Crystal  Case  Theory  Remark  Result
amorphous SiO2 with a free OH density of 1.4 nm⁻²  etch step (*O)3SiF + H2O(g) → (*O)2SiF(OH) + *OH (H2O breaking the Si-O back bond), at the Si atom initially bonded to one F (1.58 Å) and three O (1.62, 1.64, 1.66 Å), 1.66 Å bond cleaved, 1.45 nm² surface cell  transition-state theory on r2SCAN+rVV10  this method missed its lab check on barriers; a higher saddle may lie on the way; one patch of a glass that a learned potential made; one site of one small amorphous model; the surface is metastable, as it has a lower form  base-10 logarithm of the reaction rate in s⁻¹ per unoccupied site, starting from the gaseous reactant at 1 Torr and 250 °C 2.3; base-10 logarithm of the reaction rate in s⁻¹ per unoccupied site, starting from the gaseous reactant at 1 Torr and 600 °C 2.2; log₁₀ of the surface reaction rate constant k (s⁻¹) from the adsorbed state at 25 °C 1.2; log₁₀ of the surface reaction rate constant k (s⁻¹) from the adsorbed state at 250 °C 5.7; log₁₀ of the surface reaction rate constant k (s⁻¹) from the adsorbed state at 600 °C 8.1
H/Si(110) surface, H-covered everywhere but the reaction site  reaction Si2H6(g) → Si2H5* + H* (dissociative adsorption) at two bonded surface atoms (bare Si and bare Si), 1.25 nm² supercell  transition-state theory on HSE06-D3(BJ)//r2SCAN+rVV10  r2SCAN+rVV10 missed its lab check on barriers  log₁₀ of the rate of crossing the barrier from the gas, per free site, in s⁻¹, at p = 1 Torr and T = 400 °C 3.6; log₁₀ of the rate of crossing the barrier from the gas, per free site, in s⁻¹, at p = 1 Torr and T = 600 °C 3.2; log₁₀ of the rate of crossing the barrier from the gas, per free site, in s⁻¹, at p = 1 Torr and T = 800 °C 2.9; log₁₀ of the rate of crossing the barrier from the gas, per free site, in s⁻¹, at p = 1 Torr and T = 1000 °C 2.8; log10 k (s⁻¹) for barrier crossing from the adsorbed state, 400 °C 10.1; log10 k (s⁻¹) for barrier crossing from the adsorbed state, 600 °C 10.6
germanium (100)-(2×1) surface, dimer dangling bonds each saturated by one H  reaction Ge-H* + BCl3 → Ge-BCl2* + HCl (ligand exchange on a hydrogen-ended surface), 1.28 nm² supercell  transition-state theory on ωB97M-V//r2SCAN+rVV10 with a CCSD(T) cluster correction  not checked against measurements  log₁₀ of the rate of crossing the barrier from the gas, per free site, in s⁻¹, at p = 1 Torr and T = 100 °C -15.2; log₁₀ of the rate of crossing the barrier from the gas, per free site, in s⁻¹, at p = 1 Torr and T = 200 °C -11.6; log₁₀ of the rate of crossing the barrier from the gas, per free site, in s⁻¹, at p = 1 Torr and T = 300 °C -9.1; log₁₀ of the rate of crossing the barrier from the gas, per free site, in s⁻¹, at p = 1 Torr and T = 400 °C -7.4; log10 k (s⁻¹) for barrier crossing from the adsorbed state, 100 °C -6.4; log10 k (s⁻¹) for barrier crossing from the adsorbed state, 200 °C -2.2
a-Si3N4 with coverages of 4.3 nm⁻² for F and 4.3 nm⁻² for NH  etch step (*N)SiF3 + FNO(g) → *N(NO) + SiF4(g) (FNO breaking the last Si-N back bond; once the site has reacted with 2 HF), scission of the 1.67 Å bond at the Si with starting bonds Si-F 1.57, 1.58, 1.58 Å and Si-N 1.67 Å, in-plane cell area 1.16 nm²  transition-state theory on rev-vdW-DF2//r2SCAN+rVV10  r2SCAN+rVV10 missed its lab check on barriers; a lower path may exist; its edge-sharing tetrahedra may be unusually reactive; one patch of a glass that a learned potential made; one site of one small amorphous model; the surface is metastable, as it has a lower form  base-10 logarithm of the reaction rate in s⁻¹ per unoccupied site, starting from the gaseous reactant at 1 Torr and 25 °C -1.1; base-10 logarithm of the reaction rate in s⁻¹ per unoccupied site, starting from the gaseous reactant at 1 Torr and 250 °C -0.3; base-10 logarithm of the reaction rate in s⁻¹ per unoccupied site, starting from the gaseous reactant at 1 Torr and 600 °C 0.3; log₁₀ of the surface reaction rate constant k (s⁻¹) from the adsorbed state at 25 °C 3.4; log₁₀ of the surface reaction rate constant k (s⁻¹) from the adsorbed state at 250 °C 6.8; log₁₀ of the surface reaction rate constant k (s⁻¹) from the adsorbed state at 600 °C 8.6
clean GaAs(001)(2×4)-β2  reaction In(CH3)3(g) → In(CH3)2* + CH3* (dissociative adsorption) at the two atoms of one dimer (bare As and bare As), top dimer, 2.55 nm² surface cell  transition-state theory on r2SCAN+rVV10  this method missed its lab check on barriers  log₁₀ of the rate of crossing the barrier from the gas, per free site, in s⁻¹, at p = 1 Torr and T = 400 °C -3.2; log₁₀ of the rate of crossing the barrier from the gas, per free site, in s⁻¹, at p = 1 Torr and T = 550 °C -2.4; log₁₀ of the rate of crossing the barrier from the gas, per free site, in s⁻¹, at p = 1 Torr and T = 700 °C -1.9; log10 k (s⁻¹) for barrier crossing from the adsorbed state, 400 °C 4.2; log10 k (s⁻¹) for barrier crossing from the adsorbed state, 550 °C 5.8; log10 k (s⁻¹) for barrier crossing from the adsorbed state, 700 °C 6.9
Si0.5Ge0.5(100)-(2×1), with one H on each dimer atom  etch step (*Ge)(*GeH)(*Si)SiH + HF(g) → (*Ge)(*GeH)(*Si)SiF + H2(g) (HF replacing H), at a site where one Si atom starts bonded to H at 1.49, Si at 2.36, Ge at 2.40, Ge at 2.45 Å, 1.22 nm² cell  transition-state theory on ωB97M-V//r2SCAN+rVV10 with a CCSD(T) cluster correction  r2SCAN+rVV10 missed its lab check on barriers; one random arrangement of the alloy  log10 of the rate per vacant site in s⁻¹ for barrier crossing from the gas phase, 1 Torr and 25 °C -20.1; log10 of the rate per vacant site in s⁻¹ for barrier crossing from the gas phase, 1 Torr and 250 °C -10.1; log10 of the rate per vacant site in s⁻¹ for barrier crossing from the gas phase, 1 Torr and 600 °C -4.6; log10 k (k in s⁻¹) at 25 °C, starting from the adsorbed state -13.8; log10 k (k in s⁻¹) at 250 °C, starting from the adsorbed state -2.7